We ran HSE06 on AgZnGaSe3 in Cm (remark: without LO-TO splitting) and found that its maximum zone-center phonon frequency (no LO-TO splitting) is 269 cm-1. When tetragonal WHf₅ in P4/mmm is calculated with GAM, the mean atomic volume is 21.5 Å3/atom. We ran MS-PBEl on cubic InPtV₆ in Pm3̄ and found that its mean atomic volume is 14.3 Å3/atom. We ran PET-MAD-S 1.6 (machine-learned potential) on monoclinic AuAg₂Na₃C₆ in C2/m and found that its mean atomic volume is 18.1 Å3/atom. When tetragonal Ag₃Nb in P4/nmm is calculated with PBEsol, the lowest zone-center optical phonon frequency (negative if imaginary) is 63.19 cm-1. When cubic AgPtTa₆ in Pm3̄ is calculated with PBEsol, the formation energy per atom is -0.11 eV/atom. When hexagonal AlRbPH in P6₃mc (-3% equibiaxial strain in (0001)) is calculated with PBEsol, the mean atomic volume is 20.5 Å3/atom. We ran r2SCAN on Pb6S5Se in C2/m and found that its lowest zone-center optical phonon frequency (negative if imaginary) is 24.51 cm-1.